First-principles data

In$_2$Al$_4$AsPSb$_4$ [Cm] | AM05 (remark: doubtful: it includes the strain energy of another functional's geometry) | formation energy referenced to the P3m1 phases of InAl$_2$PSb$_2$ and InAl$_2$AsSb$_2$: -0.420 meV atom⁻¹